Simulation summary

| Crystal | Symmetry | Case | Functional | Remark | Result |
|---|---|---|---|---|---|
| CuPt-ordered In2PAs | R3m | +2% biaxial strain in the (0001) plane | optB86b-vdW | - | volume 28.2 A^3/atom |
| rhombohedral ordered Sc0.6Al0.4N | R-3m, No. 166 | biaxial ε_∥ = -3%, (0001) plane | PBEsol | - | lattice constant a 2.967 angstrom; unit cell dimension c 37.55 angstrom; density ρ 4.506 g/cm^3; mean nearest-neighbor separation 2.100 angstrom; shortest Sc–neighbor distance in the first coordination shell 2.167 angstrom; longest Sc–X distance (X = first-shell neighbor) 2.169 angstrom |
| GeSnO4 | Cmmm | - | PBE | - | volume 11.2 A^3/atom |
| KInCu2O4 | Amm2 | - | PBEsol | - | electronic DOS in a window of about ±0.2 eV centered on the Fermi energy 0.341 states/eV per atom |
| Sb2TaOsO8 | I-4 | - | RPBE | - | electronic DOS in a window of about ±0.4 eV centered on the Fermi energy 0.235 states/eV per atom; near-E_F spin polarization -24.26 %; largest on-site spin moment 0.411 μ_B |
| PtCu | Amm2 | - | PBEsol | - | E_f 0.09 eV/atom |
| orthorhombic C2 Ge1 O6 | C222, No. 21 | - | PBE0@PBE | - | calculated band gap 7.23 eV |
| tetragonal CrB | - | uniaxially strained by -0.5% along [100] | PBEsol | doubtful | uniaxial stress σ (positive in tension) -2.849 GPa |
| rhombohedral B6 C6 La1 Lu1 | R3m, No. 160 | - | PBEsol | doubtful | unit cell dimension c 12.52 angstrom |
| monoclinic S1 Se3 Sn7 Te3 | Cm, No. 8 | - | PET-OMat-S (machine-learned potential) | without LO-TO splitting | top zone-centre optical mode 177 cm^-1 |
| orthorhombic B2 C6 Cs1 | Amm2, No. 38 | - | LDA | doubtful: the k-mesh, or the interpolation on it, may be too coarse | electronic DOS in a window of about ±0.2 eV centered on the Fermi energy 0.233 states/eV per atom |
| monoclinic Bi1 Sb3 Se2 Te4 | Pm, No. 6 | - | PBE | doubtful: it includes the strain energy of another functional's geometry | E_f -0.20 eV/atom |